First-principles data

Within PBE, EuMgSc2O5 in Cmcm is found to have a formation energy per atom of -3.2 eV atom⁻¹.
Within LDA, MgBe4S5 in I-4 (compare: mixture) is found to have a DFT-LDA atomic volume of 15.18 Å3/atom and a LDA formation energy of -1.168 eV atom⁻¹.